Calculated properties

At the HSE06 hybrid DFT level, La2PtZnN (P4/mmm) shows a density of electronic states g(E) within roughly 0.2 eV on either side of the Fermi level of 0.386 states/eV per atom, a G_VRH of 47.84 GPa, a VRH Young's modulus of 123.2 GPa, an elastic stiffness coefficient c11 of 164.4 GPa, an elastic stiffness coefficient c12 of 66.18 GPa and an elastic stiffness coefficient c13 of 60.46 GPa.
At the r2SCAN-L level, NiIn2 (Fm-3m) (on the lattice of AuIn2) shows a density of electronic states g(E) within roughly 0.2 eV on either side of the Fermi level of 0.590 states/eV per atom, a mean magnitude of the group velocity on the Fermi surface of 7.716 10⁵ m/s and a largest atomic spin magnetic moment of 0.003 μB.
According to GGA-PBEsol, PtNi5 (P-6m2) (-1.5% biaxial strain in the (0001) plane) has a density of electronic states g(E) within roughly 0.2 eV on either side of the Fermi level of 1.979 states/eV per atom, a near-EF spin polarization of -81.43 %, a largest atomic spin magnetic moment of 0.710 μB, an energy difference ΔE with respect to the unstrained lattice of 7.124 meV per atom and a ⟨σ∥⟩ (tension positive) of -6.595 GPa.
According to DFT-LDA, Al (P6/mmm) has a density of electronic states g(E) within roughly 0.2 eV on either side of the Fermi level of 0.431 states/eV per atom and a mean magnitude of the group velocity on the Fermi surface of 13.88 10⁵ m/s.
At the GGA-PBEsol level, ordered Sn0.125Si0.875 (Amm2) (on the lattice of GeSi7) shows a density of electronic states g(E) within roughly 0.2 eV on either side of the Fermi level of 0.042 states/eV per atom.
At the r2SCAN+rVV10 level, WNbCN (Pmma) shows a density of electronic states g(E) within roughly 0.2 eV on either side of the Fermi level of 0.201 states/eV per atom.
According to r2SCAN meta-GGA, DyTi2Co2 (I4/mmm) (-1.5% uniaxial strain along [100]) has a density of electronic states g(E) within roughly 0.2 eV on either side of the Fermi level of 1.060 states/eV per atom, a near-EF spin polarization of -36.74 %, a largest atomic spin magnetic moment of 4.783 μB and a uniaxial stress (+ tensile, − compressive) of -2.199 GPa.
According to HSE06 hybrid DFT, NbWAl (Cmcm) has a density of electronic states g(E) within roughly 0.2 eV on either side of the Fermi level of 0.289 states/eV per atom.